crystal; case; method; remark; isotropic ¹³C hyperfine coupling constant [MHz]; dipolar part of the ¹³C hyperfine interaction, (A∥ − A_iso)/2 [MHz]
cubic diamond (C); V_C-Ge_C complex, charge +1, spin 1/2, about C2h symmetry, nucleus: C with 4 C at 1.54 to 1.56 Å, 2.46 Å from the atom with the most spin, mean of 2 alike; r2SCAN on HSE06 geometries; in a test radical the isotropic part was over 25% off the all-electron value; 11.0; 2.48
4H-SiC; Sc_Si-Al_Si complex, 4H polytype, charge -1, spin 1/2, on the hexagonal site of Si and the quasi-cubic site of Si, about Cs symmetry, nucleus: C with 2 Si at 1.83 Å, 1 Al at 1.99 Å and 1 Sc at 2.14 Å, with the most spin; r2SCAN on HSE06 geometries; in a test radical the isotropic part was over 25% off the all-electron value; 95.1; 55.6